First-principles data

formula	symmetry	case	method	result
Ag2MgTiS4	I-4	-	r2SCAN meta-GGA	DOS effective mass md* of the conduction band 1.9 m_0; effective density of states in the conduction band at 300 K 6.3e+19 per cm³; energy difference between the first and second conduction bands 0.07 eV; mh* 1.3 m_0; m*_DOS,h 3.1 m_0; effective density of states at the valence band edge at 300 K 1.4e+20 per cm³
Sc6GeAs2Se3	C2/m	-	r2SCAN meta-GGA	ρλ figure of merit along the worst transport axis 21.9 ×10⁻¹⁶ Ω m²
BaPt5Si2	Immm	-	r2SCAN meta-GGA	stiffness matrix element C44 44.3 GPa; stiffness matrix element C55 82.1 GPa; stiffness matrix element C66 57.2 GPa
Ta2AuZn	Cmm2	-	r2SCAN meta-GGA	Bader partial charge averaged over Ta sites 0.38 e; Bader partial charge averaged over Au sites -0.73 e; Bader partial charge averaged over Zn sites -0.04 e
La2Si2O7	P21/c	-	r2SCAN meta-GGA	mean Bader basin volume V_Bader of La 19.4 Å³; mean Bader basin volume V_Bader of Si 2.8 Å³; mean Bader basin volume V_Bader of O 16.5 Å³
TaRuPdPt	Pmmm	-	r2SCAN meta-GGA	mean Bader basin volume V_Bader of Ta 12.3 Å³; mean Bader basin volume V_Bader of Ru 15.3 Å³; mean Bader basin volume V_Bader of Pd 14.8 Å³; mean Bader basin volume V_Bader of Pt 17.6 Å³
RuTa3S6	P6322	-	r2SCAN meta-GGA	C_abs/V of a small sphere in water (400–700 nm) 11 μm²/μm³; C_abs/V of a small sphere in water (700–1350 nm) 5.3 μm²/μm³
RbFe2Cl6	C2	-	r²SCAN+U+rVV10 shifted to the HSE06 gap	index of refraction at 589 nm along a principal axis tilted 6° from a 1.78; index of refraction at 589 nm almost perpendicular to the ab-plane 1.81; refractive index at 589 nm for light polarized along b 1.86
C16H10AgClN2O4	Pc	-	r²SCAN+rVV10	energy above the convex hull 489 meV atom⁻¹; E_coh 5.06 eV per atom; D_calc 2.11 g/cm^3
C13H10ClNO2	P1	-	r²SCAN+rVV10	number of electrons in occupied 2p states per C atom 2.7; occupied C 2p band centre relative to the VBM -5.35 eV; number of electrons in occupied 1s states per H atom 0.7; occupied H 1s band centre relative to the VBM -5.81 eV; number of electrons in occupied 2p states per O atom 4.6; occupied O 2p band centre relative to the VBM -3.54 eV
TaMoSe2S2	P-6m2	-	r²SCAN+rVV10	plasma energy ħω_p 1.89 eV; RMS Fermi velocity 2.74 ×10⁵ m/s; ρ0λ product 40.8 ×10⁻¹⁶ Ω m²; ωp,min 0.92 eV; maximum plasma frequency 2.23 eV; figure of merit ρλ along the optimal transport axis 29.4 ×10⁻¹⁶ Ω m²
Ga4SnSe7	Pmn21	119Sn Mössbauer parameters	r²SCAN+rVV10	Sn isomer shift δ (vs. CaSnO3 or SnO2) 3.46 mm/s; tin quadrupole splitting Δ 1.29 mm/s; principal EFG component Vzz at the Sn site -14.4 ×10²¹ V/m²; Sn quadrupolar asymmetry parameter ηQ 0.69